r²SCAN+rVV10 gives the reaction Ga(THF)* + 3 F* → Ga vacancy + GaF3(THF)(g) at a top Ga atom (originally bonded to 5 F) on GaF3(01-12) at its fivefold site (surface area of 2.01 nm² per cell) (remark: not checked against measurements) a ΔE_des of the etch product of 5.20 eV.

HSE06-D3(BJ)//r²SCAN+rVV10 gives the reaction La(SCH3)3* → La vacancy + La(SCH3)3(g) at a top La atom (originally bonded to 8 Cl) on LaCl3(10-10) surface (surface area of 1.96 nm² per cell) (remark: not checked against measurements) a ΔE_des of the etch product of 6.65 eV.

r²SCAN+rVV10 gives the reaction Hf(NH2)3* + F* → Hf vacancy + HfF(NH2)3(g) at a top Hf atom (originally bonded to 6 F) on HfF4(100) surface (surface area of 1.52 nm² per cell) (remark: not checked against measurements) a ΔE_des of the etch product of 4.74 eV.

rev-vdW-DF2//r²SCAN+rVV10 predicts that the reaction Fe(TMEDA)* + 2 Cl* → Fe vacancy + FeCl2(TMEDA)(g) (TMEDA = tetramethylethylenediamine) at a top Fe atom (originally bonded to 5 Cl) on FeCl2(10-14) surface (surface area of 1.50 nm² per cell) (remark: not checked against measurements; includes a rearrangement of the surface; its electronic state is in doubt; the vacancy's form may be peculiar to r2SCAN+rVV10) has a ΔE_des of the etch product of 0.78 eV.

HSE06-D3(BJ)//r²SCAN+rVV10 gives the reaction Zr(NMe2)2* + 2 F* → Zr vacancy + ZrF2(NMe2)2(g) at a top Zr atom (originally bonded to 6 F) on amorphous-phase ZrF4 (surface area of 1.39 nm² per cell) (remark: not checked against measurements; a state may be metastable; one site of one small amorphous model) a ΔE_des of the etch product of 3.21 eV.

r²SCAN+rVV10 gives the reaction Co(hfac)2* → Co(hfac)2(g) at the added Co atom (originally bonded to 4 Cl) on CoCl2(10-14) with an extra CoCl2 formula unit (surface area of 1.49 nm² per cell) (remark: not checked against measurements; another spin state is close in energy) a ΔE_des of the etch product of 1.34 eV.

HSE06-D3(BJ)//r²SCAN+rVV10 predicts that the reaction YI3* → Y vacancy + YI3(g) at a top Y atom (originally bonded to 3 O and 3 F) on F-covered bixbyite Y2O3(111) with 3.1 F atoms per nm² (surface area of 1.94 nm² per cell) (remark: not checked against measurements; a state may be metastable) has a ΔE_des of the etch product of 8.82 eV.

r²SCAN+rVV10 predicts that the reaction Al(C2H5)3* → Al vacancy + Al(C2H5)3(g) at a top Al atom (originally bonded to 5 F) on α-AlF3 (11-20) surface (surface area of 1.39 nm² per cell) (remark: not checked against measurements; a state may be metastable) has a ΔE_des of the etch product of 2.48 eV.

HSE06-D3(BJ)//r²SCAN+rVV10 gives the reaction Cd(acac)* + F* → Cd vacancy + CdF(acac)(g) at a top Cd atom (originally bonded to 7 F) on CdF2(111) (1.50 nm² cell) (remark: not checked against measurements) a ΔE_des of the etch product of 3.92 eV.

r²SCAN+rVV10 predicts that the reaction In(dmae)* + 2 F* → In vacancy + InF2(dmae)(g) (dmae = 2-dimethylaminoethoxide) at a top In atom (originally bonded to 3 O and 3 F) on F-covered bixbyite In2O3(111) with 3.4 F atoms per nm² (surface area of 1.78 nm² per cell) (remark: not checked against measurements) has a ΔE_des of the etch product of 6.46 eV.

r²SCAN+rVV10 predicts that the reaction Zr(NMe2)2* + 2 F* → Zr vacancy + ZrF2(NMe2)2(g) at a top Zr atom (originally bonded to 6 F; already out on the surface, 6.4 Å from its lattice site) on fluorinated monoclinic ZrO2(-111), with 18.0 F per nm² (in a rebuilt form of the surface, 1.33 nm² cell) (remark: not checked against measurements; includes a rearrangement of the surface; the surface has many rebuilt forms, and lower ones may exist; the surface is metastable, as it has a lower form) has a ΔE_des of the etch product of 3.18 eV.

ωB97M-V//r²SCAN+rVV10 gives the reaction Mn(NMe2)* + Cl* → Mn vacancy + MnCl(NMe2)(g) at a top Mn atom (originally bonded to 5 Cl) on MnCl2(10-14) surface (surface area of 1.58 nm² per cell) (remark: not checked against measurements) a ΔE_des of the etch product of 3.49 eV.